Simulation summary

Compound	Symmetry	System	Method	Remark	Result	measured
AuSn4	-	(001) film, about 10 Å thick	PW91	-	work function 4.34 eV	-
MgSiO3	C2/m, monoclinic	(100) surface, 20.7 Å thick film	rigid-ion Morse (force field)	-	surface energy 1.23 J/m²	-
Hf4CN3	R-3m	neutral N vacancy (site 1 of 2), 32-atom cell	DFT-PBEsol	-	density of states within about 0.4 eV of the Fermi level 0.250 states/eV per atom	-
YScSi2O7	C2, monoclinic	-	r2SCAN0	-	calculated band gap 7.87 eV	-
Pd2GeSi	P4/mmm, tetragonal	(110) surface, 8.6 Å thick film	DFT-PBEsol	-	work function 4.60 eV	-
GeSi2	P3m1	As substituting for Si (next to 3 Ge and 1 Si), 1 in 16	DFT-PBE	doubtful	net spin moment of the cell 0.000 μB; largest spin moment on one atom 0.000 μB	-
InGaPAs	P3m1	(11-20) surface, 4.1 Å film	PW91	-	electron affinity 3.57 eV	-
CoB	Pnma, orthorhombic	(100) surface, 12.7 Å thick film	DFT-PBEsol	-	work function 4.42 eV	-
beta-Nb2N	-	neutral O interstitial, 27-atom cell, N-rich growth conditions	MACE-MPA-0 (machine-learned potential)	-	formation energy -1.97 eV	-
Pt2YKP2	Pmm2, orthorhombic	neutral H interstitial, periodic cell with 24 atoms	DFT-PBE	-	density of states within about 0.4 eV of the Fermi level 0.465 states/eV per atom	-
WMo3S8	Pmm2	Se substituting for S (site 3 of 4), 1 in 16	HSE06@PBE	-	calculated widest gap near the Fermi level 1.291 eV; calculated gap between filled and empty levels 1.291 eV	-
BCT-ZnO	-	Cu dopant on a Zn site, x_Cu = 25%	PBE+U	doubtful: the cell isn't fully relaxed	calculated widest gap near the Fermi level 0.447 eV; calculated gap between filled and empty levels 0.000 eV	undoped ZnO (P63mc): band gap = 3.2 eV (bulk)